a shorted capacitor of polar (Pca21) Hf0.5Zr0.5O2 (001) between Ti-ended TiN(111) electrodes, 8 cation planes thick, ordered alloy, rock-salt TiN strained to fit the film, abrupt single-domain model, polarization counted from cubic fluorite, with 1/2 H added for each outermost cation at its top interface, polarized away from the top interface by TASK on r2SCAN+rVV10 geometries (remark: the same calculation in HSE06 missed its lab check; the film became distorted at an interface) => electron barrier (interface that the polarization points away from) 1.19 eV, electron barrier (interface that the polarization points toward) 0.53 eV, hole barrier (interface that the polarization points away from) 4.12 eV, hole barrier (interface that the polarization points toward) 4.78 eV
a shorted capacitor of wurtzite Al0.86B0.14N (0001) between Pt(111) electrodes, 8 cation planes thick, ordered alloy with zigzag chains of the rarer cation, fcc Pt strained to fit the film, abrupt single-domain model by RPBE on r2SCAN+rVV10 geometries (remark: the same calculation in HSE06 missed its lab check; an electrode reconstructed) => electron barrier (interface that the polarization points away from) 3.39 eV, electron barrier (interface that the polarization points toward) 3.36 eV, hole barrier (interface that the polarization points away from) 1.17 eV, hole barrier (interface that the polarization points toward) 1.20 eV
zero-bias junction of w-Ga0.67Sc0.33N(0001) with C-terminated TaC(111) on both sides, 8 cation layers thick, ordered alloy with minority cations in zigzag chains, rock-salt TaC strained to match the film, abrupt interfaces, single domain by PBEsol on r2SCAN+rVV10 geometries (remark: the same calculation in HSE06 missed its lab check) => electron barrier (interface that the polarization points away from) 1.59 eV, electron barrier (interface that the polarization points toward) 1.88 eV, hole barrier (interface that the polarization points away from) 1.48 eV, hole barrier (interface that the polarization points toward) 1.18 eV
a shorted capacitor of tetragonal (P4mm) PbZr0.5Ti0.5O3 (001) between LaO-ended LaNiO3(001) electrodes, 17 cation planes thick, ending in (Zr,Ti)O2, ordered alloy, cubic perovskite LaNiO3 strained to fit the film, abrupt single-domain model by PBEsol on r2SCAN+rVV10 geometries (remark: the same calculation in HSE06 missed its lab check; the electrode is strained by up to 5.1%; sensitive to spin; carriers spilled into the film in r2SCAN+rVV10, so barriers and fields reflect a pinned band edge, not the interface) => electron barrier (interface that the polarization points away from) 1.59 eV, electron barrier (interface that the polarization points toward) -0.10 eV, hole barrier (interface that the polarization points away from) 0.83 eV, hole barrier (interface that the polarization points toward) 2.53 eV
wurtzite Al0.67Sc0.33N(0001) capacitor with short-circuited Mo(110) electrodes, 8 cation planes thick, ordered alloy with zigzag chains of the rarer cation, bcc Mo strained to fit the film, single domain, with Ti in place of the metal of the electrode's first plane at its top interface, polarized toward the top interface by HSE06 band edges on the r2SCAN+rVV10 line-up (remark: this method missed its lab check; an interface reacted) => electron barrier (interface that the polarization points away from) 1.40 eV, electron barrier (interface that the polarization points toward) 1.20 eV, hole barrier (interface that the polarization points away from) 2.81 eV, hole barrier (interface that the polarization points toward) 3.01 eV
wurtzite-phase Al0.86B0.14N(0001) film with top and bottom MoSi2(110) electrodes shorted together, 8 cation planes thick, ordered alloy with zigzag chains of the rarer cation, tetragonal MoSi2 strained to fit the film, abrupt single-domain model by RPBE on r2SCAN+rVV10 geometries (remark: the same calculation in HSE06 missed its lab check; an electrode reconstructed) => electron barrier (interface that the polarization points away from) 2.51 eV, electron barrier (interface that the polarization points toward) 2.18 eV, hole barrier (interface that the polarization points away from) 2.00 eV, hole barrier (interface that the polarization points toward) 2.33 eV
wurtzite Ga0.67Sc0.33N(0001) capacitor with short-circuited Ir(111) electrodes, thickness 8 cation planes, cation-ordered alloy (zigzag chains of the less abundant cation), fcc-Ir strained in plane to the ferroelectric, atomically sharp interfaces, monodomain by r2SCAN+rVV10 (remark: the same calculation in HSE06 missed its lab check) => electron barrier (interface that the polarization points away from) 1.78 eV, electron barrier (interface that the polarization points toward) 2.28 eV, hole barrier (interface that the polarization points away from) 1.71 eV, hole barrier (interface that the polarization points toward) 1.22 eV
wurtzite-structured Zn0.67Mg0.33O(0001) thin film with titanium-terminated TiB2(0001) top and bottom electrodes shorted together, N = 8 cation planes, zigzag-chain ordering of the minority cation, TiB2 (AlB2 type) strained to the film, monodomain by r2SCAN+rVV10 (remark: the same calculation in HSE06 missed its lab check; the electrode is strained by up to 7.3%; an interface reacted; carriers spilled into the film in r2SCAN+rVV10, so barriers and fields reflect a pinned band edge, not the interface) => electron barrier (interface that the polarization points away from) -1.23 eV, electron barrier (interface that the polarization points toward) 0.51 eV, hole barrier (interface that the polarization points away from) 3.34 eV, hole barrier (interface that the polarization points toward) 1.60 eV
wurtzite AlN(0001) capacitor with short-circuited Cr(111) electrodes, 8 cation layers, mismatch taken up by straining the bcc Cr, abrupt interfaces, no domain walls by PBEsol with a finer k-mesh on r2SCAN+rVV10 geometries (remark: the same calculation in HSE06 missed its lab check; an electrode reconstructed) => electron barrier (interface that the polarization points away from) 1.78 eV, electron barrier (interface that the polarization points toward) 2.18 eV, hole barrier (interface that the polarization points away from) 2.45 eV, hole barrier (interface that the polarization points toward) 2.06 eV
zero-bias (short-circuit) capacitor with Ru(0001) contacts on both faces of a P42/nmc Hf0.5Zr0.5O2(100) layer, 8 cation planes thick, ordered alloy, clamped to the polar phase's lattice, pseudocubic indices, fourfold axis in the plane along the polar phase's long axis, hcp Ru strained to fit the film, abrupt single-domain model by HSE06 band edges on the r2SCAN+rVV10 line-up (remark: this method missed its lab check; the electrode is strained by up to 5.9%) => electron barrier (mean of both interfaces) 2.33 eV, hole barrier (mean of both interfaces) 3.66 eV
metal-ferroelectric-metal stack of (001)-oriented Pca2_1 Hf0.5Zr0.5O2 and Cu(001) electrodes at zero bias, monodomain ordered-alloy ferroelectric 8 cation layers thick, fcc Cu constrained to its in-plane lattice, abrupt interfaces, polarization with respect to Fm-3m fluorite by PBEsol with a finer k-mesh on r2SCAN+rVV10 geometries (remark: the same calculation in HSE06 missed its lab check) => electron barrier (interface that the polarization points toward) 1.86 eV
zero-bias junction of w-GaN(0001) with N-terminated VN(111) on both sides, 8 cation layers, mismatch taken up by straining the rock-salt VN, abrupt interfaces, no domain walls by PBEsol with a finer k-mesh on r2SCAN+rVV10 geometries (remark: the same calculation in HSE06 missed its lab check; an electrode reconstructed; sensitive to spin; in GaN, electron barriers came out too high and hole barriers too low) => electron barrier (interface that the polarization points away from) 0.64 eV, electron barrier (interface that the polarization points toward) 0.88 eV, hole barrier (interface that the polarization points away from) 1.28 eV, hole barrier (interface that the polarization points toward) 1.04 eV
a shorted capacitor of polar (Pca21) Hf0.5Zr0.5O2 (001) between Mo(110) electrodes, 8 cation planes thick, ordered alloy, bcc Mo strained to fit the film, abrupt single-domain model, polarization counted from cubic fluorite, with Ta in place of the metal of the electrode's first plane at its top interface, polarized toward the top interface by RPBE on r2SCAN+rVV10 geometries (remark: the same calculation in HSE06 missed its lab check) => electron barrier (interface that the polarization points away from) 1.38 eV, electron barrier (interface that the polarization points toward) 1.07 eV, hole barrier (interface that the polarization points away from) 2.78 eV, hole barrier (interface that the polarization points toward) 3.09 eV
wurtzite Al0.67Sc0.33N(0001) capacitor with short-circuited W(110) electrodes, 8 cation planes thick, ordered alloy with zigzag chains of the rarer cation, bcc W strained to fit the film, abrupt single-domain model, with 1/3 N removed for each outermost cation at its top interface, polarized away from the top interface by TASK on r2SCAN+rVV10 geometries (remark: the same calculation in HSE06 missed its lab check) => electron barrier (interface that the polarization points away from) 1.26 eV, electron barrier (interface that the polarization points toward) 1.85 eV, hole barrier (interface that the polarization points away from) 2.71 eV, hole barrier (interface that the polarization points toward) 2.12 eV
zero-bias junction of w-Al0.86Sc0.14N(0001) with N-terminated NbN(111) on both sides, monodomain ordered-alloy slab of 8 cation planes, minority cations forming zigzag chains, NaCl-structure NbN strained to be commensurate with the slab by HSE06 band edges on the r2SCAN+rVV10 line-up (remark: this method missed its lab check; an electrode reconstructed; an interface reacted) => electron barrier (interface that the polarization points away from) 3.41 eV, electron barrier (interface that the polarization points toward) 2.83 eV, hole barrier (interface that the polarization points away from) 1.16 eV, hole barrier (interface that the polarization points toward) 1.74 eV
metal-ferroelectric-metal stack of (111)-oriented Pca2_1 Hf0.5Zr0.5O2 and Rh(111) electrodes at zero bias, 6 cation planes thick, ordered alloy, fcc Rh strained to fit the film, abrupt single-domain model, polarization counted from cubic fluorite, with 1/2 O removed for each outermost cation at its top interface, polarized away from the top interface by LDA on r2SCAN+rVV10 geometries (remark: the same calculation in HSE06 missed its lab check) => electron barrier (interface that the polarization points away from) 1.48 eV, electron barrier (interface that the polarization points toward) 1.80 eV, hole barrier (interface that the polarization points away from) 2.47 eV, hole barrier (interface that the polarization points toward) 2.15 eV
metal–ferroelectric–metal stack (P4mm PbTiO3 (001) film, CoAl (001) electrodes with Co termination, short-circuited), 16 cation planes thick, TiO2 bottom and PbO top terminations, CoAl electrodes in the CsCl structure coherently strained to the film, atomically sharp monodomain model, downward polarization (away from the top interface) by spin-polarized r2SCAN+rVV10 on geometries relaxed without spin (remark: the same calculation in HSE06 missed its lab check; sensitive to spin; carriers spilled into the film in r2SCAN+rVV10, so barriers and fields reflect a pinned band edge, not the interface) => electron barrier (interface that the polarization points away from) 0.28 eV, electron barrier (interface that the polarization points toward) -0.23 eV, hole barrier (interface that the polarization points away from) 1.72 eV, hole barrier (interface that the polarization points toward) 2.24 eV